Compound	Case	Theory	Remark	log10 of the ratio of the uptake rate on Cu(111) to that on SiOCH at 150 °C
uncovered Cu(111) compared with a SiOCH surrogate, methylated amorphous SiO2 carrying 2.8 Si-bound CH3 and 1.4 OH per nm²	initial uptake of Si(NCO)4 with no inhibitor, under 10 Pa of precursor	transition-state theory on optB88-vdW//r²SCAN+rVV10 (no better than guessing on published processes)	r2SCAN+rVV10 missed its lab check on sticking probabilities; first steps on ideal surfaces, not a film's selectivity; one patch of a glass that a learned potential made; the slab may have a lower form; this approach missed its lab check on selectivity; uptake on Cu(111) may be too high	-1.2